DFT results

Within PET-MAD-S 1.6 (machine-learned potential), In₂AlP₃ in P3m1, trigonal is found to have a mean atomic volume of 24 Å³/atom. Within PBEsol, MnFeCo₃Ni₃ in Pmm2, orthorhombic is found to have a mean atomic volume of 11 Å³/atom. InNi3 in Pmmm was studied in PBEsol, where its mean atomic volume equals 13 Å³/atom. ScInN2 in P4/mmm (-1.5% uniaxial strain along [001]) was studied in PET-OMat-S+D3(BJ) (machine-learned potential), where its mean atomic volume equals 12 Å³/atom. CuSn3O4 in P4/mmm was studied in rev-vdW-DF2, where its mean atomic volume equals 16 Å³/atom. Hf₃CoNiSi₃ in Amm2, orthorhombic (+0.8% biaxial strain in the (001) plane) was studied in SevenNet-0 (machine-learned potential), where its mean atomic volume equals 15 Å³/atom. Cd3S2Se in P-3m1 was studied in PET-OMat-S (machine-learned potential), where its mean atomic volume equals 22 Å³/atom. Within PET-OMat-S (machine-learned potential), WCrN in P4/nmm, tetragonal (-1% uniaxial strain along [110]) is found to have a mean atomic volume of 11 Å³/atom. Within PBE, Si₃C in Pmn2₁, orthorhombic is found to have a mean atomic volume of 15 Å³/atom. Within PET-OMat-S (machine-learned potential), HfSiCN in R3m, rhombohedral is found to have a mean atomic volume of 10 Å³/atom. Within PBE+D3(BJ), Li₂Ga₂SSe₃ in P3m1, trigonal is found to have a mean atomic volume of 20 Å³/atom. Cd2TeS in P-4m2 was studied in PBE, where its mean atomic volume equals 31 Å³/atom. Within PET-OMat-S (machine-learned potential), SnGe₄SeTe₄ in R3m, rhombohedral (-0.75% uniaxial strain along [0001]) is found to have a mean atomic volume of 28 Å³/atom. W₂S₃Te in Imm2, orthorhombic (+1.2% biaxial strain in the (010) plane) was studied in PBE+D3(BJ), where its mean atomic volume equals 20 Å³/atom. Within SCAN, GaB₂N₂P in P3m1, trigonal is found to have a mean atomic volume of 10 Å³/atom. Within PBE, CdZnSeTe in Pmm2, orthorhombic (-1.6% biaxial strain in the (100) plane) is found to have a mean atomic volume of 29 Å³/atom.